First-principles data

## adlayer of N(CH<sub>3</sub>)<sub>2</sub> on the Si-terminated (111) surface of CoSi<sub>2</sub>, 1.12 nm² cell
RPBE//rev-vdW-DF2 results
remark: not checked against measurements; the surface itself rearranges; the thin slab's top layer has slid
mean formation energy per adsorbate (6.3 per nm², against CH4(g), NH3(g) and H2(g)): 3.37 eV

## OH overlayer on Ni(111), 0.85 nm² cell
rev-vdW-DF2 results
remark: not checked against measurements; the surface itself rearranges
mean formation energy per adsorbate (11.8 per nm², against H2O(g) and H2(g)): -0.06 eV

## methylcyclopentadienyl (MeCp) adlayer on the (0001) face of ruthenium, 1.59 nm² cell
RPBE//rev-vdW-DF2 results
remark: not checked against measurements
mean formation energy per adsorbate (0.6 per nm², against CH4(g) and H2(g)): 6.33 eV
mean formation energy per adsorbate (1.3 per nm², against CH4(g) and H2(g)): 6.43 eV
mean formation energy per adsorbate (1.9 per nm², against CH4(g) and H2(g)): 6.55 eV
mean formation energy per adsorbate (2.5 per nm², against CH4(g) and H2(g)): 6.68 eV
mean formation energy per adsorbate (3.1 per nm², against CH4(g) and H2(g)): 7.23 eV
mean formation energy per adsorbate (4.4 per nm², against CH4(g) and H2(g)): 8.01 eV

## an adlayer of C2H5 on Al-terminated Al3Ti(110), 1.4 nm² cell
rev-vdW-DF2 results
remark: not checked against measurements; the surface itself rearranges; may be far too high, as forms that rebuild the surface were set aside
mean formation energy per adsorbate (8.6 per nm², against CH4(g) and H2(g)): 1.59 eV

## OH adlayer on the Si-terminated TiSi(210) surface (b < c < a), 0.97 nm² cell
optB88-vdW//rev-vdW-DF2 results
remark: not checked against measurements; the surface itself rearranges; lies above a mixture of thinner and denser layers in rev-vdW-DF2
mean formation energy per adsorbate (14.4 per nm², against H2O(g) and H2(g)): -0.94 eV

## an adlayer of Al(CH3) on Al/Co-terminated CoAl(110), 0.91 nm² cell
rev-vdW-DF2 results
remark: not checked against measurements
mean formation energy per adsorbate (8.8 per nm², against Al(s), CH4(g) and H2(g)): -0.78 eV

## adsorbed layer of F atoms on Mo(321), 1.11 nm² cell
RPBE//rev-vdW-DF2 results
mean formation energy per adsorbate (0.9 per nm², against F2(g)): -4.37 eV
mean formation energy per adsorbate (3.6 per nm², against F2(g)): -4.37 eV
mean formation energy per adsorbate (5.4 per nm², against F2(g)): -4.30 eV
mean formation energy per adsorbate (7.2 per nm², against F2(g)): -4.11 eV
mean formation energy per adsorbate (10.8 per nm², against F2(g)): -3.87 eV
mean formation energy per adsorbate (16.2 per nm², against F2(g)): -3.50 eV

## an adlayer of atomic O on Mo/N-terminated β-Mo2N(001), 1.08 nm² cell
optB88-vdW//rev-vdW-DF2 results
remark: not checked against measurements
mean formation energy per adsorbate (14.8 per nm², against O2(g)): -2.86 eV
mean formation energy per adsorbate (16.7 per nm², against O2(g)): -2.79 eV

## an adlayer of OH on Al-terminated Al3Ta(110), 1.4 nm² cell
optB88-vdW//rev-vdW-DF2 results
remark: not checked against measurements
mean formation energy per adsorbate (0.7 per nm², against H2O(g) and H2(g)): -1.55 eV
mean formation energy per adsorbate (2.2 per nm², against H2O(g) and H2(g)): -1.58 eV
mean formation energy per adsorbate (4.3 per nm², against H2O(g) and H2(g)): -1.55 eV

## HCOO overlayer on W(110), 1.14 nm² cell
r²SCAN+rVV10//rev-vdW-DF2 results
remark: lies above a mixture of thinner and denser layers in rev-vdW-DF2
mean formation energy per adsorbate (2.6 per nm², against H2O(g), CH4(g) and H2(g)): -0.21 eV
mean formation energy per adsorbate (3.5 per nm², against H2O(g), CH4(g) and H2(g)): -0.05 eV
mean formation energy per adsorbate (5.3 per nm², against H2O(g), CH4(g) and H2(g)): -0.13 eV

## an adlayer of atomic Cl on Hf/N-terminated HfN(100), 1.03 nm² cell
rev-vdW-DF2 results
remark: not checked against measurements; the surface itself rearranges; at best metastable in rev-vdW-DF2; a forced packing, past saturation; the program warned about an electronic state
mean formation energy per adsorbate (12.7 per nm², against Cl2(g)): -2.02 eV

## N(CH<sub>3</sub>)<sub>2</sub> adlayer on the N-terminated ε-TaN(10-11) surface, 1.12 nm² cell
rev-vdW-DF2 results
remark: not checked against measurements
mean formation energy per adsorbate (0.9 per nm², against CH4(g), NH3(g) and H2(g)): 0.05 eV
mean formation energy per adsorbate (1.8 per nm², against CH4(g), NH3(g) and H2(g)): 0.04 eV
mean formation energy per adsorbate (2.7 per nm², against CH4(g), NH3(g) and H2(g)): 0.06 eV
mean formation energy per adsorbate (3.6 per nm², against CH4(g), NH3(g) and H2(g)): 0.05 eV
mean formation energy per adsorbate (4.5 per nm², against CH4(g), NH3(g) and H2(g)): 0.27 eV
mean formation energy per adsorbate (5.4 per nm², against CH4(g), NH3(g) and H2(g)): 0.63 eV

## an adlayer of CN on Cu(111), 0.9 nm² cell
r²SCAN+rVV10//rev-vdW-DF2 results
remark: a forced packing, past saturation
mean formation energy per adsorbate (14.4 per nm², against CH4(g), NH3(g) and H2(g)): 4.30 eV

## adlayer of NiCp on Al/Ni-terminated NiAl(110), 0.94 nm² cell
rev-vdW-DF2 results
remark: not checked against measurements
mean formation energy per adsorbate (1.1 per nm², against Ni(s), CH4(g) and H2(g)): 4.96 eV
mean formation energy per adsorbate (2.1 per nm², against Ni(s), CH4(g) and H2(g)): 5.02 eV
mean formation energy per adsorbate (3.2 per nm², against Ni(s), CH4(g) and H2(g)): 5.21 eV
mean formation energy per adsorbate (4.3 per nm², against Ni(s), CH4(g) and H2(g)): 5.45 eV

## SiCl overlayer on Rh(211), 1.07 nm² cell
rev-vdW-DF2 results
remark: the surface itself rearranges; at best metastable in rev-vdW-DF2; a forced packing, past saturation
mean formation energy per adsorbate (13.1 per nm², against SiH4(g), HCl(g) and H2(g)): -1.93 eV

## C/ScSi(010) (adatom layer, Sc/Si-terminated surface, c < a < b), 1.16 nm² cell
r²SCAN+rVV10//rev-vdW-DF2 results
remark: not checked against measurements
mean formation energy per adsorbate (0.9 per nm², against CH4(g) and H2(g)): 2.45 eV

## OH adlayer on the Si-terminated (10-11) surface of hexagonal MoSi<sub>2</sub>, 1.07 nm² cell
RPBE//rev-vdW-DF2 results
remark: not checked against measurements; lies above a mixture of thinner and denser layers in rev-vdW-DF2
mean formation energy per adsorbate (5.6 per nm², against H2O(g) and H2(g)): -0.62 eV

## an adlayer of OH on Ir(211), 1.09 nm² cell
rev-vdW-DF2 results
mean formation energy per adsorbate (0.9 per nm², against H2O(g) and H2(g)): -0.68 eV
mean formation energy per adsorbate (3.7 per nm², against H2O(g) and H2(g)): -0.52 eV
mean formation energy per adsorbate (5.5 per nm², against H2O(g) and H2(g)): -0.43 eV
mean formation energy per adsorbate (12.8 per nm², against H2O(g) and H2(g)): -0.23 eV
mean formation energy per adsorbate (14.6 per nm², against H2O(g) and H2(g)): -0.13 eV
mean formation energy per adsorbate (16.4 per nm², against H2O(g) and H2(g)): -0.04 eV

## Si-terminated C49-TiSi<sub>2</sub>(021) (unit cell with a < c < b) with an adsorbed layer of CHC, 1.36 nm² cell
r²SCAN+rVV10//rev-vdW-DF2 results
remark: not checked against measurements; the surface itself rearranges
mean formation energy per adsorbate (15.5 per nm², against CH4(g) and H2(g)): 4.01 eV

## atomic Ni adsorbed on Ni/Si-terminated NiSi(111), 1.16 nm² cell
optB88-vdW//rev-vdW-DF2 results
remark: not checked against measurements; the surface itself rearranges; lies above a mixture of thinner and denser layers in rev-vdW-DF2; may be far too high, as forms that rebuild the surface were set aside
mean formation energy per adsorbate (13.0 per nm², against Ni(s)): -0.04 eV

## N(CH<sub>3</sub>)<sub>2</sub> adsorbed on Ni-terminated δ-Ni<sub>2</sub>Si(100) (axes b < a < c), 1.05 nm² cell
optB88-vdW//rev-vdW-DF2 results
remark: not checked against measurements
mean formation energy per adsorbate (1.0 per nm², against CH4(g), NH3(g) and H2(g)): 0.89 eV
mean formation energy per adsorbate (1.9 per nm², against CH4(g), NH3(g) and H2(g)): 0.92 eV
mean formation energy per adsorbate (2.9 per nm², against CH4(g), NH3(g) and H2(g)): 1.02 eV
mean formation energy per adsorbate (3.8 per nm², against CH4(g), NH3(g) and H2(g)): 1.14 eV
mean formation energy per adsorbate (4.8 per nm², against CH4(g), NH3(g) and H2(g)): 1.31 eV
mean formation energy per adsorbate (5.7 per nm², against CH4(g), NH3(g) and H2(g)): 1.56 eV

## Cl adatom overlayer on Al/Ru-terminated RuAl(110), 1.01 nm² cell
RPBE//rev-vdW-DF2 results
remark: not checked against measurements; a forced packing, past saturation
mean formation energy per adsorbate (15.8 per nm², against Cl2(g)): -0.27 eV

## hydrogen adatom layer on the silicon-terminated Mo<sub>5</sub>Si<sub>3</sub>(110) surface, 1.01 nm² cell
rev-vdW-DF2 results
remark: not checked against measurements
mean formation energy per adsorbate (13.9 per nm², against H2(g)): -0.18 eV
mean formation energy per adsorbate (15.9 per nm², against H2(g)): -0.14 eV
mean formation energy per adsorbate (19.9 per nm², against H2(g)): -0.07 eV
mean formation energy per adsorbate (23.9 per nm², against H2(g)): 0.01 eV

## adlayer of NH on the Si-terminated (10-12) surface of TaSi<sub>2</sub>, 1.53 nm² cell
optB88-vdW//rev-vdW-DF2 results
remark: not checked against measurements; the surface itself rearranges
mean formation energy per adsorbate (17.7 per nm², against NH3(g) and H2(g)): -0.35 eV